Calculated properties

* low-density amorphous InGaZnO$_{4}$ (4.75 g/cm³), O atom (of a hydroxyl; neighbours Zn at 1.90 Å (which has 4 O), In at 2.12 Å (5 O); H at 0.992 Å; 0.99 Å from the defect) at interstitial H (charge -1; as a hydroxyl; nearest metals Zn at 2.5 Å, In at 2.7 Å, In at 2.7 Å, Ga at 2.9 Å and Ga at 3.6 Å): r2SCAN ΔSCF (remark: a learned potential made the glass; it may ionize in a larger cell; metals trap two of the electrons, and in HSE06 such forms are almost never as stable as charge +1; without the cell's charged background, about 0.2 eV higher per unit of positive charge) O 1s BE shift vs. mean O BE of the defect-free film 0.64 eV
* non-crystalline In-Ga oxide of metal composition In:Ga = 2:1, O atom (of a hydroxyl; neighbours Ga at 1.91 Å (which has 4 O), Ga at 1.95 Å (5 O); H at 1.016 Å; 1.02 Å from the defect) at interstitial H (charge +1; as a hydroxyl; nearest metals Ga at 2.3 Å, Ga at 2.5 Å, In at 2.7 Å, In at 3.1 Å and In at 3.3 Å): HSE06 ΔSCF on r2SCAN geometries (remark: a learned potential made the glass; includes a lasting rearrangement of the glass; without the cell's charged background, about 0.2 eV higher per unit of positive charge) O 1s BE shift vs. mean O BE of the defect-free film 1.10 eV
* monoclinic zirconium oxide, Ga atom occupying a Zr lattice site, charge -1, atom: O with 3 Zr at 2.07 to 2.13 Å, 2.7 Å from the defect: r2SCAN ΔSCF (remark: such values missed their lab check) O 1s binding energy shift with respect to the corresponding site in the pristine bulk -0.74 eV, O 1s XPS chemical shift vs. the mean of all oxygen sites in the defect-free crystal -0.52 eV, O 1s initial-state CLS vs. the equivalent site in defect-free bulk -0.75 eV, ΔE$_{B}$(O 1s) due to final-state effects (vs. the same site in the pristine host) 0.01 eV
* pristine copper (111) substrate, O atom (in CO; bonded to C) of reacted Fe(CO)5 (split into C4FeO4 (on Cu) and CO (on Cu)), at a coverage of 1.14/nm²: r2SCAN ΔSCF on r2SCAN+rVV10 geometries (remark: not checked against measurements; other products may be lower) O 1s binding energy plus the adsorbate-free surface's work function, minus the mean 1s binding energy of the inequivalent O atoms bonded to C in gaseous Fe(CO)$_{5}$ -3.85 eV, initial-state part of the O 1s shift (relative to O bonded to C in gaseous Fe(CO)5, the mean over its unlike such atoms, after adding the adsorbate-free surface's work function) -0.34 eV, final-state (screening) part of the O 1s shift (relative to O bonded to C in gaseous Fe(CO)5, the mean over its unlike such atoms, after adding the adsorbate-free surface's work function) -3.51 eV
* non-crystalline In-Ga oxide of metal composition In:Ga = 1:5, O atom (of those within 4 Å) whose 1s level changes most at an O vacancy holding one H (charge +1): LAK ΔSCF on r2SCAN geometries (remark: not checked against measurements; a learned potential made the glass; without the cell's charged background, about 0.2 eV higher per unit of positive charge; some sites include a lasting rearrangement of the glass) average O 1s binding energy shift of 6 sites with respect to the O average in the defect-free film 0.29 eV, shift in O 1s core-electron binding energy (ΔCEBE) from the O average of the film without defects, minimum of 6 sites -0.51 eV, O 1s binding energy minus its mean over O atoms in the defect-free film, highest of 6 sites 0.64 eV
* hydroxylated monoclinic HfO$_{2}$($\bar{1}$11) surface (2.3 terminal OH/nm², 2.3 bridging OH/nm²), O atom (in CH3O3S; bonded to S) of reacted MeSO3H (split into CH3O3S (on Hf) and H (on O)), at a coverage of 0.76/nm²: HSE06 ΔSCF on r2SCAN+rVV10 geometries (remark: not checked against measurements; other products may be lower) core-level shift (CLS) of O 1s with respect to O bound to S in the free methanesulfonic acid molecule -1.59 eV
* film of SiO$_{2}$ on (001) Si$_{0.75}$Ge$_{0.25}$ fully strained to Si, O atom (bonded to 2 Si at 1.63 to 1.64 Å with an angle of 146°; 2.6 Å from the defect's centre; 4.5 Å into the amorphous SiO2 from the interface) at an O vacancy (charge 0; 3.0 Å into the amorphous SiO2 from the interface) in a stack: HSE06 ΔSCF (remark: atoms' shifts narrowly missed their lab check; one small model of the interface; the alloy is an ordered stand-in) O 1s core-level shift relative to the same atom in the defect-free structure -0.29 eV
* amorphous indium gallium zinc oxide with an atomic ratio of In:Ga:Zn = 2:1:2, O atom (of those within 4 Å) whose 1s level changes most at an O vacancy holding two H (charge 0): r2SCAN ΔSCF (remark: not checked against measurements; a learned potential made the glass; some sites include a lasting rearrangement of the glass) average O 1s binding energy shift of 4 sites with respect to the O average in the defect-free film 0.00 eV, shift in O 1s core-electron binding energy (ΔCEBE) from the O average of the film without defects, minimum of 4 sites -0.78 eV, O 1s binding energy minus its mean over O atoms in the defect-free film, highest of 4 sites 0.74 eV, 1σ scatter in ΔE$_{B}$(O 1s) over 4 sites 0.63 eV
* Al$_{2}$O$_{3}$ layer on the (0001) surface of Al$_{0.25}$Ga$_{0.75}$N, O atom (bonded to 3 Al at 1.75 to 1.89 Å; 5.3 Å from the defect's centre; 3.4 Å into the amorphous Al2O3 from the interface at the Ga face (0001) of Al0.25Ga0.75N) at an O vacancy (charge +1; spin moment 1 μB; 4.8 Å into the amorphous Al2O3 from the interface at the Ga face (0001) of Al0.25Ga0.75N) in a stack: HSE06 ΔSCF (remark: atoms' shifts narrowly missed their lab check; one small model of the interface; the glass has partly ordered; the mean of any spin-split line; atoms move off their sites) O 1s core-electron binding energy shift (ΔCEBE), zeroed at the interior average of the amorphous Al$_{2}$O$_{3}$ film without the defect 0.31 eV
* 1L MoS$_{2}$ covered by amorphous HfO$_{2}$, O atom (bonded to 5 Hf at 2.13 to 2.79 Å; 2.3 Å from the defect's centre; 6.1 Å into the amorphous HfO2 from the interface) at an O vacancy (charge +2; 6.1 Å into the amorphous HfO2 from the interface) in a stack: HSE06 ΔSCF on HSE06+D3(BJ) geometries (remark: atoms' shifts narrowly missed their lab check; one small model of the interface; includes a wider rearrangement of the stack) O 1s core-electron binding energy shift (ΔCEBE), zeroed at the interior average of the amorphous HfO$_{2}$ film without the defect 0.49 eV
* non-crystalline Ga-Zn oxide of metal composition Ga:Zn = 5:1, O atom (neighbours Ga at 1.88 Å (which has 4 O), Ga at 1.91 Å (6 O), Zn at 1.94 Å (4 O); 2.53 Å from the defect) at interstitial H (charge -1; as H on metal; nearest metals Ga at 1.5 Å, Ga at 2.0 Å, Ga at 3.2 Å, Zn at 3.3 Å and Ga at 3.6 Å): LAK ΔSCF on r2SCAN geometries (remark: not checked against measurements; a learned potential made the glass; usually not the lowest form at this charge; includes a lasting rearrangement of the glass; without the cell's charged background, about 0.2 eV higher per unit of positive charge) O 1s BE shift vs. mean O BE of the defect-free film -0.90 eV
* amorphous SiO2 between TiN(001) electrodes with 1.7 more O per nm², O atom (bonded to 2 Si at 1.71 Å and 1 Ti at 2.19 Å; 2.1 Å into the amorphous SiO2 from the electrode's outer plane) in a stack: r2SCAN ΔSCF (remark: atoms' shifts narrowly missed their lab check; one small model of the interface; the shift's zero is unsure by a few tenths of an eV) O 1s core-electron binding energy shift (ΔCEBE), zeroed at the mean for amorphous SiO$_{2}$ lying 3 to 5.5 Å from the metal -0.01 eV
* α-cristobalite SiO2(101) with 4.9 single silanols per nm², O atom (in C2H7HfO2S; bonded to C and Hf; one of 2 alike) of the adsorbed product of the step O-Hf(OMe)3* + H2S → O-Hf(OMe)2(SH)* + MeOH (earlier: Hf(OMe)4 monomer binds at O-H and loses OMe as MeOH), coverage 0.61 per nm²: r2SCAN ΔSCF on r2SCAN+rVV10 geometries (remark: not checked against measurements; the product may have lower forms) O 1s CLS vs. the central O of C–O–Hf in gaseous Hf(OMe)4 0.32 eV, initial-state part of the O 1s shift (relative to O bonded to C and Hf in gaseous Hf(OMe)4) 1.01 eV, final-state (screening) part of the O 1s shift (relative to O bonded to C and Hf in gaseous Hf(OMe)4) -0.69 eV
* beta-silicon nitride, interstitial O atom adjacent to an O atom occupying a N lattice site, charge -1, on the N site with 3 Si at 1.73 Å, atom: O with 2 Si at 1.61 to 1.93 Å, part of the defect: PBEsol ΔSCF on r2SCAN geometries (remark: such values missed their lab check) O 1s core-level binding energy shift relative to substitutional O on the N site in charge state +1 -4.63 eV
* beta-gallia, S atom occupying an O lattice site, charge +2, on the O site with 3 Ga at 1.84 to 1.94 Å, atom: O with 1 S at 1.69 Å and 2 Ga at 1.95 to 2.19 Å, 1.7 Å from the defect: PBEsol ΔSCF on r2SCAN geometries (remark: such values missed their lab check) O 1s binding energy shift with respect to the corresponding site in the pristine bulk 2.34 eV, O 1s XPS chemical shift vs. the mean of all oxygen sites in the defect-free crystal 2.12 eV
* amorphous HfO$_{2}$ film on amorphous Al$_{2}$O$_{3}$, O atom (bonded to 1 Al at 1.84 Å and 3 Hf at 2.07 to 2.46 Å; 0.5 Å into the amorphous HfO2 from the interface) in a stack: HSE06 ΔSCF (remark: atoms' shifts narrowly missed their lab check; one small model of the interface) O 1s binding energy shift relative to the average inside the amorphous HfO$_{2}$ 0.61 eV